First-principles data

Within r²SCAN+SOC, CuAu14Mg (P4/mmm, #123) is found to have a density of states within about 0.4 eV of the Fermi level of 0.291 states/eV per atom.
Within AM05, Hf substituting for Sn in Cu3Sn (P63/mmc) (1 in 6) is found to have a density of states within about 0.4 eV of the Fermi level of 0.307 states/eV per atom.
Within MS0, Ti substituting for Zr in ZrNi2Al5 (I4/mmm) (1 in 5) is found to have a density of states within about 0.4 eV of the Fermi level of 0.311 states/eV per atom.
HfTi2CrC4 (P-1) was studied in DFT (r2SCAN), where its density of states within about 0.4 eV of the Fermi level equals 0.290 states/eV per atom, its spin polarisation near the Fermi level equals 53.09 % and its largest spin moment on one atom equals 1.986 μB.
An indium atom occupying a silicon lattice site (In_Si) (next to 4 Ir and 1 Si) in RhIr3La2Si4 (C222, #21) (1/12 substitution) was studied in r²SCAN+D3(BJ), where its density of states within about 0.4 eV of the Fermi level equals 0.401 states/eV per atom.
Within MS-B86bl, Rh2Ir3 (I4/mmm, #139) is found to have a density of states within about 0.4 eV of the Fermi level of 1.072 states/eV per atom.
Nb2ZrSi2C5 (P3m1, #156) was studied in r²SCAN+SOC, where its density of states within about 0.4 eV of the Fermi level equals 0.271 states/eV per atom.
Within DFT (r2SCAN), a neutral zinc-on-gold antisite defect (Zn_Au) (next to 1 Au and 11 Zn) in Zn13Au3 (Amm2, #38) (32-atom supercell) is found to have a density of states within about 0.4 eV of the Fermi level of 0.280 states/eV per atom.